Simulation summary

DFT (PBEsol) run on Ru4IrNiAl4 in P4mm, No. 99, Ni_Ir^{0}, supercell of 40 atoms finished: near-Fermi-level density of states (DOS, window half-width ≈ 0.4 eV) = 0.823 states/eV per atom
optPBE-vdW run on ScHfRuNi in F-43m, Au substituting for Ru, 1 in 8 finished: near-Fermi-level density of states (DOS, window half-width ≈ 0.4 eV) = 0.712 states/eV per atom
r2SCAN+SOC run on Ca2Rh4AlSi3 in C222 finished: near-Fermi-level density of states (DOS, window half-width ≈ 0.4 eV) = 0.421 states/eV per atom
HSE06 hybrid DFT run on PdCuAl2 in P4/mmm, neutral Cu-on-Pd antisite, 32-atom cell finished: near-Fermi-level density of states (DOS, window half-width ≈ 0.4 eV) = 0.171 states/eV per atom